Relaxed structures from a DFT study of Mg on W's site at the ⟨100⟩ edge dislocation in W (Im-3m)

They can include metastable forms and reference structures, such as a clean host or a free molecule. Learned potentials proposed many of the starting structures, and made any amorphous part.

The defect in the dipole's cell (MgW587), relaxed in PBEsol with the first 382 atoms held:
588
Lattice="33.445 0 0 0.0809 31.2054 2.2307 0 0 8.9226" pbc="T T T"
W 15.821 0.064 2.232
W 12.425 0.322 2.232
W 24.232 1.835 2.231
W 20.968 1.888 2.232
W 27.504 1.912 2.231
W 30.802 2.045 2.232
W 17.658 2.068 2.232
W 0.664 2.185 2.232
W 3.999 2.333 2.232
W 14.274 2.309 2.232
W 7.396 2.539 2.232
W 10.779 2.627 2.232
W 22.636 4.068 2.231
W 25.859 4.076 2.231
W 19.402 4.161 2.232
W 29.096 4.163 2.231
W 16.137 4.323 2.232
W 32.348 4.284 2.231
W 2.171 4.414 2.232
W 12.809 4.541 2.233
W 5.481 4.56 2.232
W 8.957 4.834 2.232
W 21.084 6.326 2.231
W 24.266 6.288 2.231
W 27.449 6.329 2.231
W 17.896 6.437 2.232
W 30.641 6.422 2.231
W 0.392 6.541 2.232
W 14.69 6.59 2.232
W 3.595 6.667 2.232
W 11.393 6.681 2.233
W 6.807 6.814 2.232
W 22.718 8.534 2.231
W 25.854 8.534 2.232
W 19.59 8.608 2.232
W 28.993 8.598 2.231
W 16.487 8.743 2.232
W 32.126 8.707 2.232
W 1.792 8.837 2.232
W 13.454 8.913 2.232
W 4.85 8.987 2.232
W 7.802 9.185 2.233
W 10.563 9.183 2.232
W 21.205 10.814 2.231
W 24.3 10.77 2.231
W 27.401 10.803 2.231
W 18.135 10.932 2.232
W 30.495 10.9 2.231
W 0.12 11.032 2.232
W 15.109 11.109 2.232
W 3.159 11.185 2.232
W 12.132 11.34 2.232
W 6.156 11.366 2.233
W 9.147 11.52 2.232
W 22.769 13.034 2.231
W 25.846 13.027 2.231
W 19.71 13.134 2.232
W 28.918 13.105 2.231
W 31.969 13.237 2.232
W 16.683 13.304 2.232
W 13.679 13.516 2.232
W 21.245 15.331 2.231
W 24.306 15.262 2.231
W 27.367 15.314 2.231
W 30.408 15.446 2.232
W 18.22 15.505 2.232
W 15.21 15.702 2.232
W 22.773 17.513 2.232
W 25.827 17.508 2.231
W 28.854 17.647 2.232
W 19.751 17.691 2.232
W 16.747 17.902 2.232
W 24.283 19.686 2.232
W 27.274 19.84 2.231
W 21.297 19.866 2.232
W 18.321 20.097 2.232
W 22.867 22.024 2.232
W 25.628 22.022 2.231
W 19.975 22.294 2.232
W 16.943 22.464 2.232
W 26.622 24.393 2.232
W 22.036 24.525 2.231
W 18.74 24.617 2.232
W 24.471 26.372 2.232
W 27.949 26.646 2.232
W 20.621 26.665 2.232
W 17.293 26.883 2.232
W 22.651 28.58 2.232
W 26.033 28.667 2.232
W 19.156 28.898 2.232
W 29.43 28.874 2.232
W 15.771 29.138 2.232
W 24.314 30.817 2.231
W 21.004 30.885 2.232
W 27.634 30.936 2.232
W 17.608 31.142 2.232
W 30.98 31.095 2.232
W 14.101 0.205 4.463
W 22.601 1.844 4.462
W 25.863 1.861 4.462
W 19.317 1.969 4.462
W 29.15 1.976 4.462
W 32.454 2.115 4.462
W 15.971 2.182 4.463
W 2.324 2.257 4.463
W 5.684 2.424 4.463
W 12.457 2.529 4.462
W 9.075 2.605 4.463
W 21.022 4.102 4.462
W 24.245 4.059 4.462
W 27.475 4.113 4.462
W 17.77 4.238 4.462
W 30.719 4.221 4.462
W 0.532 4.348 4.462
W 14.488 4.428 4.463
W 3.808 4.481 4.462
W 7.179 4.674 4.463
W 10.594 4.912 4.462
W 22.674 6.297 4.462
W 25.855 6.3 4.462
W 19.489 6.374 4.462
W 29.042 6.37 4.462
W 16.29 6.512 4.463
W 32.237 6.48 4.462
W 1.988 6.603 4.462
W 5.187 6.731 4.463
W 13.061 6.655 4.463
W 8.479 6.904 4.462
W 24.284 8.525 4.462
W 21.151 8.563 4.462
W 27.423 8.559 4.462
W 30.56 8.65 4.462
W 18.032 8.67 4.462
W 0.24 8.77 4.463
W 14.951 8.826 4.463
W 3.329 8.908 4.463
W 11.968 9.009 4.462
W 6.335 9.067 4.464
W 9.197 9.36 4.463
W 22.75 10.782 4.462
W 25.85 10.777 4.462
W 28.95 10.845 4.462
W 19.666 10.865 4.462
W 16.614 11.014 4.463
W 32.033 10.962 4.462
W 1.644 11.107 4.463
W 13.614 11.212 4.463
W 4.661 11.273 4.463
W 7.637 11.475 4.463
W 10.658 11.481 4.463
W 24.307 13.019 4.462
W 21.236 13.073 4.462
W 27.384 13.057 4.462
W 18.192 13.211 4.462
W 30.446 13.166 4.462
W 0.043 13.313 4.463
W 15.179 13.408 4.463
W 12.176 13.619 4.463
W 22.773 15.28 4.462
W 25.84 15.273 4.462
W 19.729 15.409 4.462
W 28.889 15.375 4.462
W 16.715 15.603 4.463
W 24.299 17.484 4.462
W 21.254 17.587 4.462
W 27.344 17.567 4.462
W 18.251 17.799 4.463
W 22.772 19.725 4.462
W 25.793 19.731 4.462
W 28.769 19.934 4.463
W 19.815 19.994 4.463
W 16.815 20.193 4.462
W 24.233 21.846 4.462
W 27.095 22.14 4.462
W 21.462 22.197 4.463
W 18.479 22.38 4.463
W 24.951 24.303 4.463
W 28.242 24.476 4.462
W 20.368 24.551 4.462
W 17.139 24.695 4.463
W 22.834 26.295 4.463
W 26.25 26.533 4.463
W 18.942 26.778 4.462
W 24.354 28.601 4.462
W 20.972 28.678 4.463
W 27.746 28.783 4.462
W 17.459 29.025 4.463
W 22.663 30.819 4.462
W 25.969 30.86 4.463
W 19.329 31.001 4.462
W 29.31 31.017 4.463
W 15.821 0.064 6.694
W 12.425 0.322 6.694
W 24.232 1.835 6.693
W 20.968 1.888 6.693
W 27.504 1.912 6.693
W 30.802 2.045 6.693
W 17.658 2.068 6.693
W 0.664 2.185 6.693
W 3.999 2.333 6.693
W 14.274 2.309 6.694
W 7.396 2.539 6.694
W 10.779 2.627 6.694
W 22.636 4.068 6.693
W 25.859 4.076 6.693
W 19.402 4.161 6.693
W 29.096 4.163 6.693
W 16.137 4.323 6.693
W 32.348 4.284 6.693
W 2.171 4.414 6.693
W 12.809 4.541 6.694
W 5.481 4.56 6.694
W 8.957 4.834 6.694
W 21.084 6.326 6.693
W 24.266 6.288 6.693
W 27.449 6.329 6.693
W 17.896 6.437 6.693
W 30.641 6.422 6.693
W 0.392 6.541 6.693
W 14.69 6.59 6.693
W 3.595 6.667 6.693
W 11.393 6.681 6.694
W 6.807 6.814 6.693
W 22.718 8.534 6.693
W 25.854 8.534 6.693
W 19.59 8.608 6.693
W 28.993 8.598 6.693
W 16.487 8.743 6.693
W 32.126 8.707 6.693
W 1.792 8.837 6.693
W 13.454 8.913 6.693
W 4.85 8.987 6.694
W 7.802 9.185 6.694
W 10.563 9.183 6.694
W 21.205 10.814 6.693
W 24.3 10.77 6.692
W 27.401 10.803 6.693
W 18.135 10.932 6.693
W 30.495 10.9 6.693
W 0.12 11.032 6.693
W 15.109 11.109 6.693
W 3.159 11.185 6.693
W 12.132 11.34 6.693
W 6.156 11.366 6.694
W 9.147 11.52 6.694
W 22.769 13.034 6.693
W 25.846 13.027 6.693
W 19.71 13.134 6.693
W 28.918 13.105 6.693
W 31.969 13.237 6.693
W 16.683 13.304 6.693
W 13.679 13.516 6.694
W 21.245 15.331 6.693
W 24.306 15.262 6.693
W 27.367 15.314 6.692
W 30.408 15.446 6.693
W 18.22 15.505 6.693
W 15.21 15.702 6.693
W 22.773 17.513 6.693
W 25.827 17.508 6.693
W 28.854 17.647 6.693
W 19.751 17.691 6.693
W 16.747 17.902 6.693
W 24.283 19.686 6.693
W 27.274 19.84 6.693
W 21.297 19.866 6.693
W 18.321 20.097 6.693
W 22.867 22.024 6.693
W 25.628 22.022 6.692
W 19.975 22.294 6.693
W 16.943 22.464 6.693
W 26.622 24.393 6.693
W 22.036 24.525 6.692
W 18.74 24.617 6.693
W 24.471 26.372 6.693
W 27.949 26.646 6.693
W 20.621 26.665 6.693
W 17.293 26.883 6.693
W 22.651 28.58 6.693
W 26.033 28.667 6.693
W 19.156 28.898 6.693
W 29.43 28.874 6.694
W 15.771 29.138 6.694
W 24.314 30.817 6.693
W 21.004 30.885 6.693
W 27.634 30.936 6.693
W 17.608 31.142 6.693
W 30.98 31.095 6.693
W 14.101 0.205 8.925
W 22.601 1.844 8.924
W 25.863 1.861 8.924
W 19.317 1.969 8.924
W 29.15 1.976 8.924
W 32.454 2.115 8.924
W 15.971 2.182 8.924
W 2.324 2.257 8.924
W 5.684 2.424 8.925
W 12.457 2.529 8.924
W 9.075 2.605 8.925
W 21.022 4.102 8.924
W 24.245 4.059 8.924
W 27.475 4.113 8.924
W 17.77 4.238 8.924
W 30.719 4.221 8.924
W 0.532 4.348 8.924
W 14.488 4.428 8.925
W 3.808 4.481 8.924
W 7.179 4.674 8.924
W 10.594 4.912 8.924
W 22.674 6.297 8.924
W 25.855 6.3 8.924
W 19.489 6.374 8.924
W 29.042 6.37 8.923
W 16.29 6.512 8.924
W 32.237 6.48 8.924
W 1.988 6.603 8.924
W 5.187 6.731 8.925
W 13.061 6.655 8.925
W 8.479 6.904 8.924
W 24.284 8.525 8.924
W 21.151 8.563 8.924
W 27.423 8.559 8.924
W 30.56 8.65 8.924
W 18.032 8.67 8.924
W 0.24 8.77 8.924
W 14.951 8.826 8.924
W 3.329 8.908 8.924
W 11.968 9.009 8.924
W 6.335 9.067 8.925
W 9.196 9.36 8.925
W 22.75 10.782 8.924
W 25.85 10.777 8.924
W 28.95 10.845 8.924
W 19.666 10.865 8.924
W 16.614 11.014 8.925
W 32.033 10.962 8.924
W 1.644 11.107 8.925
W 13.614 11.212 8.924
W 4.661 11.273 8.925
W 7.637 11.475 8.925
W 10.658 11.481 8.925
W 24.307 13.019 8.924
W 21.236 13.073 8.924
W 27.384 13.057 8.924
W 18.192 13.211 8.924
W 30.446 13.166 8.924
W 0.043 13.313 8.925
W 15.179 13.408 8.924
W 12.176 13.619 8.925
W 22.773 15.28 8.924
W 25.84 15.273 8.924
W 19.729 15.409 8.924
W 28.889 15.375 8.924
W 16.715 15.603 8.924
W 24.299 17.484 8.923
W 21.254 17.587 8.923
W 27.344 17.567 8.923
W 18.251 17.799 8.923
W 22.772 19.725 8.923
W 25.793 19.731 8.923
W 28.769 19.934 8.923
W 19.815 19.994 8.923
W 16.815 20.193 8.923
W 24.233 21.846 8.923
W 27.095 22.14 8.923
W 21.462 22.197 8.924
W 18.479 22.38 8.923
W 24.951 24.303 8.924
W 28.242 24.476 8.923
W 20.368 24.551 8.923
W 17.139 24.695 8.923
W 22.834 26.295 8.924
W 26.25 26.533 8.923
W 18.942 26.778 8.923
W 24.354 28.601 8.923
W 20.972 28.678 8.924
W 27.746 28.783 8.923
W 17.459 29.025 8.923
W 22.663 30.819 8.923
W 25.969 30.86 8.923
W 19.329 31.001 8.923
W 29.31 31.017 8.923
W 2.449 0.113 2.232
W 5.795 0.269 2.232
W 9.116 0.39 2.233
W 1.557 13.392 2.232
W 4.576 13.559 2.233
W 7.603 13.698 2.233
W 10.657 13.693 2.232
W 33.437 15.603 2.232
W 3.021 15.761 2.235
W 6.063 15.891 2.231
W 9.125 15.945 2.235
W 12.184 15.875 2.232
W 31.872 17.814 2.232
W 1.461 17.971 2.232
W 4.513 18.094 2.228
W 13.719 18.073 2.232
W 7.582 18.173 2.228
W 10.659 18.174 2.233
W 30.27 20.022 2.232
W 33.309 20.175 2.234
W 2.933 20.304 2.228
W 15.295 20.275 2.231
W 9.131 20.436 2.229
W 12.224 20.394 2.234
W 28.578 22.22 2.232
W 31.635 22.37 2.232
W 1.296 22.498 2.236
W 4.416 22.606 2.198
W 13.841 22.599 2.232
W 7.596 22.673 2.199
W 10.719 22.672 2.237
W 29.834 24.541 2.231
W 33.037 24.665 2.233
W 2.785 24.784 2.228
W 15.533 24.769 2.231
W 9.166 24.919 2.229
W 12.345 24.88 2.234
W 31.259 26.793 2.232
W 1.083 26.922 2.232
W 4.335 27.049 2.228
W 14.027 27.046 2.232
W 7.57 27.137 2.228
W 10.792 27.138 2.232
W 32.765 29.022 2.231
W 2.628 29.16 2.235
W 5.926 29.294 2.231
W 12.462 29.319 2.232
W 9.197 29.37 2.235
W 6.028 20.42 2.251
W 5.981 24.858 2.253
W 0.782 0.037 4.464
W 4.119 0.19 4.462
W 7.46 0.346 4.462
W 10.766 0.389 4.464
W 3.068 13.475 4.463
W 6.086 13.639 4.463
W 9.131 13.722 4.463
W 31.922 15.523 4.463
W 1.506 15.682 4.463
W 4.54 15.831 4.463
W 13.701 15.797 4.463
W 7.59 15.934 4.463
W 10.658 15.925 4.463
W 30.362 17.733 4.463
W 33.388 17.894 4.463
W 2.985 18.041 4.463
W 15.237 17.996 4.462
W 6.045 18.142 4.463
W 12.191 18.133 4.463
W 9.121 18.189 4.463
W 31.784 20.101 4.463
W 1.391 20.243 4.463
W 4.463 20.328 4.463
W 13.764 20.342 4.463
W 7.596 20.397 4.463
W 10.684 20.424 4.463
W 30.103 22.299 4.462
W 33.197 22.436 4.463
W 15.396 22.537 4.463
W 2.9 22.556 4.463
W 12.271 22.643 4.463
Mg 6.005 22.653 4.463
W 9.114 22.68 4.463
W 31.44 24.604 4.463
W 1.186 24.725 4.463
W 13.941 24.833 4.463
W 4.361 24.866 4.464
W 7.597 24.937 4.464
W 10.762 24.909 4.463
W 29.622 26.726 4.463
W 32.901 26.859 4.463
W 2.712 26.983 4.463
W 15.659 26.968 4.463
W 5.955 27.097 4.463
W 9.183 27.145 4.463
W 12.404 27.105 4.463
W 31.104 28.95 4.462
W 0.974 29.093 4.463
W 4.28 29.23 4.463
W 14.113 29.238 4.463
W 7.565 29.345 4.463
W 10.83 29.365 4.463
W 32.648 31.17 4.462
W 2.451 0.11 6.693
W 5.795 0.271 6.694
W 9.114 0.388 6.694
W 1.557 13.392 6.694
W 4.576 13.559 6.693
W 7.603 13.698 6.694
W 10.657 13.693 6.694
W 33.437 15.603 6.694
W 3.021 15.761 6.692
W 6.063 15.891 6.695
W 9.125 15.946 6.692
W 12.185 15.875 6.694
W 31.872 17.814 6.693
W 1.461 17.971 6.693
W 4.513 18.095 6.698
W 13.719 18.073 6.693
W 7.582 18.174 6.698
W 10.659 18.174 6.694
W 30.27 20.022 6.694
W 33.309 20.175 6.692
W 2.933 20.304 6.698
W 15.295 20.275 6.694
W 6.028 20.419 6.675
W 9.131 20.436 6.698
W 12.224 20.393 6.692
W 28.578 22.22 6.693
W 31.635 22.37 6.694
W 1.296 22.498 6.69
W 4.415 22.607 6.728
W 13.841 22.599 6.694
W 7.595 22.672 6.728
W 10.718 22.672 6.69
W 29.833 24.541 6.694
W 33.037 24.665 6.693
W 2.785 24.784 6.698
W 15.533 24.769 6.694
W 5.981 24.858 6.674
W 9.166 24.919 6.698
W 12.345 24.88 6.693
W 31.259 26.793 6.694
W 1.083 26.921 6.694
W 4.335 27.049 6.698
W 14.026 27.046 6.693
W 7.57 27.136 6.698
W 10.792 27.138 6.694
W 32.765 29.022 6.694
W 2.628 29.16 6.691
W 5.925 29.294 6.696
W 12.462 29.319 6.694
W 9.197 29.369 6.692
W 0.782 0.037 8.923
W 4.119 0.19 8.925
W 7.46 0.346 8.925
W 10.766 0.389 8.924
W 3.068 13.476 8.924
W 6.086 13.638 8.925
W 9.13 13.724 8.925
W 31.923 15.523 8.924
W 1.507 15.683 8.924
W 4.54 15.828 8.924
W 13.7 15.797 8.924
W 7.59 15.932 8.925
W 10.656 15.927 8.924
W 30.362 17.732 8.924
W 33.387 17.895 8.924
W 2.983 18.038 8.924
W 15.238 17.995 8.924
W 12.194 18.134 8.924
W 6.046 18.155 8.925
W 9.122 18.187 8.925
W 31.786 20.1 8.924
W 1.398 20.246 8.924
W 4.481 20.348 8.924
W 13.762 20.342 8.924
W 7.576 20.417 8.924
W 10.677 20.427 8.925
W 30.102 22.299 8.924
W 33.194 22.436 8.924
W 15.396 22.537 8.924
W 2.871 22.556 8.925
W 6.006 22.646 8.925
W 12.273 22.644 8.925
W 9.143 22.682 8.925
W 31.442 24.604 8.924
W 1.195 24.725 8.924
W 4.389 24.847 8.925
W 13.939 24.834 8.924
W 7.571 24.917 8.925
W 10.753 24.908 8.925
W 29.621 26.726 8.924
W 32.899 26.858 8.924
W 2.712 26.986 8.925
W 15.66 26.969 8.924
W 5.955 27.086 8.925
W 9.183 27.149 8.925
W 12.407 27.104 8.924
W 31.105 28.95 8.924
W 0.975 29.091 8.924
W 4.28 29.233 8.924
W 14.112 29.237 8.924
W 7.566 29.348 8.924
W 10.828 29.364 8.925
W 32.647 31.171 8.924

The defect in the perfect supercell (MgW251), relaxed in PBEsol with the first 46 atoms held:
252
Lattice="22.0824 0 0 11.0412 20.0759 0 0 0 8.9226" pbc="T T T"
W 11.041 2.231 0
W 11.041 6.692 0
W 9.464 8.923 0
W 12.619 8.923 0
W 17.35 11.153 0
W 20.505 11.153 0
W 23.66 11.153 0
W 26.814 11.153 0
W 22.082 13.384 0
W 22.082 17.845 0
W 11.041 0 2.231
W 11.041 4.461 2.231
W 9.464 6.692 2.231
W 12.619 6.692 2.231
W 7.887 8.923 2.231
W 11.041 8.923 2.231
W 14.196 8.923 2.231
W 18.928 11.153 2.231
W 22.082 11.153 2.231
W 25.237 11.153 2.231
W 20.505 13.384 2.231
W 23.66 13.384 2.231
W 22.082 15.615 2.231
W 11.041 2.231 4.461
W 11.041 6.692 4.461
W 9.464 8.923 4.461
W 12.619 8.923 4.461
W 17.35 11.153 4.461
W 20.505 11.153 4.461
W 23.66 11.153 4.461
W 26.814 11.153 4.461
W 22.082 13.384 4.461
W 22.082 17.845 4.461
W 11.041 0 6.692
W 11.041 4.461 6.692
W 9.464 6.692 6.692
W 12.619 6.692 6.692
W 7.887 8.923 6.692
W 11.041 8.923 6.692
W 14.196 8.923 6.692
W 18.928 11.153 6.692
W 22.082 11.153 6.692
W 25.237 11.153 6.692
W 20.505 13.384 6.692
W 23.66 13.384 6.692
W 22.082 15.615 6.692
Mg 0 0 -0.001
W 6.304 0 -0.001
W 9.463 0 -0.001
W 12.619 0 0.001
W 15.778 0 0
W 18.954 0 0.001
W 4.738 2.23 0.001
W 7.887 2.23 0
W 14.195 2.23 0
W 17.344 2.23 -0.001
W 1.599 2.261 0.001
W 20.481 2.262 -0.001
W 3.153 4.458 0
W 6.307 4.462 0
W 9.463 4.461 0
W 12.619 4.461 0
W 15.775 4.463 0
W 18.929 4.458 0
W 22.082 4.465 0
W 4.733 6.693 0.001
W 7.888 6.693 0
W 14.195 6.693 0
W 17.349 6.694 0
W 20.505 6.69 0
W 23.658 6.69 0
W 6.309 8.921 -0.001
W 15.774 8.922 0
W 18.928 8.923 0
W 22.082 8.922 0
W 25.237 8.922 0
W 7.886 11.153 0
W 11.041 11.154 0
W 14.196 11.153 0
W 9.465 13.386 0
W 12.619 13.386 0
W 15.775 13.382 0
W 18.928 13.383 0
W 25.236 13.383 0
W 11.042 15.611 -0.001
W 14.194 15.617 0
W 17.348 15.613 0
W 20.504 15.614 0
W 23.66 15.615 0
W 26.816 15.614 0
W 29.97 15.617 0
W 12.643 17.813 0
W 15.779 17.846 0
W 18.928 17.845 0
W 25.236 17.846 0
W 4.739 0 2.227
W 7.888 0 2.23
W 14.193 0 2.232
W 17.342 -0.001 2.227
W 3.157 2.231 2.234
W 6.31 2.23 2.229
W 9.464 2.231 2.231
W 12.618 2.231 2.231
W 15.773 2.23 2.23
W 18.925 2.231 2.235
W 22.082 2.212 2.211
W 4.731 4.46 2.231
W 7.887 4.462 2.231
W 14.196 4.461 2.23
W 17.351 4.46 2.23
W 20.506 4.465 2.235
W 23.659 4.467 2.236
W 6.31 6.692 2.231
W 15.773 6.692 2.231
W 18.927 6.69 2.228
W 22.081 6.692 2.232
W 25.237 6.69 2.228
W 17.351 8.923 2.231
W 20.505 8.922 2.23
W 23.66 8.922 2.23
W 26.814 8.924 2.232
W 6.309 11.152 2.23
W 9.464 11.154 2.23
W 12.619 11.154 2.23
W 15.773 11.152 2.232
W 7.886 13.386 2.228
W 11.042 13.384 2.232
W 14.197 13.386 2.228
W 17.351 13.383 2.231
W 26.814 13.383 2.231
W 9.465 15.61 2.235
W 12.618 15.61 2.235
W 15.772 15.616 2.23
W 18.927 15.614 2.231
W 25.237 15.614 2.23
W 28.392 15.616 2.23
W 14.198 17.845 2.234
W 17.351 17.845 2.229
W 20.505 17.845 2.231
W 23.659 17.845 2.231
W 26.814 17.845 2.229
W 29.966 17.845 2.235
W 11.042 17.864 2.21
W 1.598 0 2.264
W 20.483 -0.001 2.263
W 0 0 4.461
W 3.152 0 4.461
W 6.304 0 4.461
W 9.463 0 4.461
W 12.619 0 4.462
W 15.778 0 4.461
W 18.93 -0.001 4.461
W 1.574 2.241 4.462
W 4.729 2.229 4.461
W 7.886 2.231 4.462
W 14.197 2.231 4.461
W 17.353 2.228 4.462
W 20.509 2.241 4.461
W 3.154 4.462 4.461
W 6.309 4.461 4.461
W 9.464 4.461 4.461
W 12.618 4.462 4.461
W 15.774 4.461 4.462
W 18.929 4.462 4.462
W 22.082 4.455 4.462
W 4.732 6.692 4.462
W 7.887 6.692 4.462
W 14.196 6.692 4.461
W 17.35 6.691 4.461
W 20.504 6.693 4.461
W 23.66 6.694 4.462
W 6.309 8.921 4.461
W 15.773 8.921 4.462
W 18.928 8.921 4.462
W 22.082 8.923 4.461
W 25.237 8.921 4.461
W 7.887 11.155 4.461
W 11.042 11.152 4.461
W 14.196 11.154 4.461
W 9.464 13.382 4.461
W 12.619 13.382 4.462
W 15.773 13.384 4.462
W 18.927 13.384 4.461
W 25.237 13.384 4.461
W 28.391 13.383 4.461
W 11.042 15.621 4.461
W 14.195 15.614 4.461
W 17.35 15.615 4.461
W 20.505 15.614 4.462
W 23.66 15.614 4.461
W 26.815 15.615 4.461
W 29.97 15.614 4.461
W 12.615 17.835 4.461
W 15.77 17.847 4.461
W 18.927 17.845 4.461
W 25.237 17.845 4.461
W 28.394 17.846 4.461
W 31.55 17.834 4.461
W 1.599 0 6.66
W 4.74 0 6.695
W 7.889 0 6.691
W 14.194 0 6.692
W 17.343 -0.001 6.696
W 20.484 -0.001 6.659
W 3.157 2.231 6.688
W 6.31 2.23 6.693
W 9.464 2.231 6.692
W 12.618 2.231 6.692
W 15.772 2.231 6.693
W 18.925 2.23 6.688
W 22.082 2.212 6.712
W 4.731 4.46 6.692
W 7.887 4.461 6.693
W 14.196 4.461 6.692
W 17.351 4.46 6.692
W 20.506 4.465 6.687
W 23.659 4.465 6.688
W 6.309 6.692 6.692
W 15.773 6.692 6.692
W 18.927 6.69 6.695
W 22.082 6.692 6.691
W 25.237 6.69 6.694
W 17.351 8.923 6.691
W 20.505 8.922 6.692
W 23.659 8.922 6.693
W 26.814 8.924 6.692
W 6.309 11.151 6.691
W 9.464 11.154 6.692
W 12.619 11.154 6.692
W 15.773 11.152 6.692
W 7.886 13.386 6.694
W 11.042 13.384 6.691
W 14.197 13.385 6.695
W 17.351 13.383 6.692
W 26.814 13.383 6.692
W 9.465 15.609 6.686
W 12.618 15.61 6.687
W 15.772 15.615 6.692
W 18.927 15.614 6.693
W 25.237 15.614 6.692
W 28.392 15.615 6.691
W 14.198 17.845 6.688
W 17.351 17.845 6.693
W 20.505 17.845 6.692
W 23.659 17.845 6.692
W 26.813 17.846 6.693
W 29.966 17.844 6.688
W 11.042 17.863 6.711
W 3.129 -0.001 8.921
W 28.391 13.382 8.922
W 28.386 17.846 8.922
W 31.525 17.814 8.921
